Computed values

According to PBEsol, MgZnO2 (P4/mmm) (-3% uniaxial strain along [100]) has an energy relative to the unstrained cell of 7.490 meV/atom and a uniaxial stress, positive in tension of -8.413 GPa.

At the PBEsol level, PbBi (P4/mmm, tetragonal) (-2% biaxial strain in the (110) plane) (remark: doubtful) shows an energy relative to the unstrained cell of 2.927 meV/atom.

At the MACE-MPA-0 (machine-learned potential) level, gamma-TiH (P42/mmc) (-2.4% biaxial strain in the (001) plane) shows an energy relative to the unstrained cell of 4.361 meV/atom and a mean in-plane stress, positive in tension of -3.154 GPa.

According to PBE, Sn2GeSi5 (Cm) (+2% uniaxial strain along [100], other dimensions held) has an energy relative to the unstrained cell of 3.825 meV/atom and a uniaxial stress, positive in tension of 2.419 GPa.

At the PBE+rVV10L level, Sn2SSe (Pmm2, orthorhombic) (-1% biaxial strain in the (001) plane) shows an energy relative to the unstrained cell of 1.714 meV/atom and a mean in-plane stress, positive in tension of -1.043 GPa.

At the PET-OMat-S (machine-learned potential) level, InGa4AsSb4 (R3m) (+2% biaxial strain in the (0001) plane, other dimensions held) shows an energy relative to the unstrained cell of 7.654 meV/atom and a mean in-plane stress, positive in tension of 1.929 GPa.

At the PBEsol level, InGaAl2O6 (R3, rhombohedral) (-0.75% biaxial strain in the (0001) plane) shows an energy relative to the unstrained cell of 1.780 meV/atom and a mean in-plane stress, positive in tension of -3.564 GPa.

At the PBE level, KScSTe (R3m, rhombohedral) (+0.75% uniaxial strain along [11-20]) shows an energy relative to the unstrained cell of 0.270 meV/atom and a uniaxial stress, positive in tension of 0.451 GPa.

According to PBE, WO3 (tungsten(VI) oxide) (Pm-3m, cubic) (-1.2% uniaxial strain along [111]) has an energy relative to the unstrained cell of 1.230 meV/atom and a uniaxial stress, positive in tension of -2.236 GPa.

At the PET-OMat-S (machine-learned potential) level, Fe5B2P (I4/mcm, tetragonal) (+1.5% biaxial strain in the (001) plane) shows an energy relative to the unstrained cell of 3.814 meV/atom and a mean in-plane stress, positive in tension of 4.285 GPa.

According to r2SCAN, Cs2TaNbO6 (Pmm2, orthorhombic) (-1.2% biaxial strain in the (001) plane) has an energy relative to the unstrained cell of 3.242 meV/atom and a mean in-plane stress, positive in tension of -2.326 GPa.

According to r2SCAN, hcp elemental silver (P63/mmc, hexagonal) (+1.5% biaxial strain in the (11-20) plane, other dimensions held) (remark: doubtful: the k-mesh, or the interpolation on it, may be too coarse) has an energy relative to the unstrained cell of 5.445 meV/atom and a mean in-plane stress, positive in tension of 3.189 GPa.

At the LDA level, Zn2SnGeO6 (R3) (-1.2% biaxial strain in the (0001) plane) (remark: doubtful) shows an energy relative to the unstrained cell of 4.145 meV/atom.

At the MACE-MPA-0+D3(BJ) (machine-learned potential) level, Zn3InGaO6 (R3m) (+3.6% biaxial strain in the (0001) plane, other dimensions held) shows an energy relative to the unstrained cell of 29.42 meV/atom and a mean in-plane stress, positive in tension of 10.00 GPa.

At the MACE-MPA-0+D3(BJ) (machine-learned potential) level, a sheet of HfPtSSe3 (+2% biaxial strain in its plane) shows an energy relative to the unstrained cell of 7.796 meV/atom and a mean in-plane stress, positive in tension of 1.603 N/m.

According to rigid-ion Morse (force field), Sn3SiO8 (C2/m, monoclinic) (-1% biaxial strain in the (001) plane) has an energy relative to the unstrained cell of 2.543 meV/atom and a mean in-plane stress, positive in tension of -3.746 GPa.